a shorted capacitor of wurtzite Ga0.67Sc0.33N (0001) between Al-ended RuAl(001) electrodes, 8 cation planes thick, ordered alloy with zigzag chains of the rarer cation, CsCl-type RuAl strained to fit the film, abrupt single-domain model, at the interface that the polarization points toward by r²SCAN+rVV10 (remark: not checked against measurements) -> areal density of contacts between gallium in the film and ruthenium in the electrode 2.3 per nm², shortest distance from a film gallium atom to an electrode ruthenium atom 2.97 Å, average Ga(film)–Ru(electrode) contact distance 2.97 Å, areal density of contacts between scandium in the film and aluminum in the electrode 11.7 per nm², shortest distance from a film scandium atom to an electrode aluminum atom 2.97 Å, average Sc(film)–Al(electrode) contact distance 3.21 Å